{"compound": "BaSnCuSe3", "space_group": "P2_1/m, no. 11", "system": "+1% equibiaxial strain in (010)", "method": "DFT-PBEsol", "DOS within ~0.4 eV of E_F [states/eV per atom]": 0.453, "energy relative to the unstrained structure [meV per atom]": 1.094, "mean in-plane stress σ_∥ (positive = tensile) [GPa]": 0.546}